First-principles data

According to DFT (r2SCAN), Ca$_3$Ir$_2$Ga$_4$ intermetallic in C2/m, #12 has a mean Bader basin volume (Ca) of 14.5 Å³, a mean Bader basin volume (Ir) of 31.3 Å³ and a mean Bader basin volume (Ga) of 20.4 Å³.

According to DFT (r2SCAN), La$_3$FeC$_3$ (lanthanum iron carbide) in Cmcm, #63 has a mean Bader basin volume (La) of 21.9 Å³, a mean Bader basin volume (Fe) of 14.3 Å³ and a mean Bader basin volume (C) of 16.8 Å³.

According to DFT (r2SCAN), V8AlGe2 in C2/m has a mean Bader basin volume (V) of 12.7 Å³, a mean Bader basin volume (Al) of 13.3 Å³ and a mean Bader basin volume (Ge) of 18.4 Å³.

According to r2SCAN+rVV10, Ca$_2$Bi$_{10}$O$_{17}$ (calcium bismuth oxide) in Cm, #8 has a mean Bader basin volume (Ca) of 12.4 Å³, a mean Bader basin volume (Bi) of 22.2 Å³ and a mean Bader basin volume (O) of 15.5 Å³.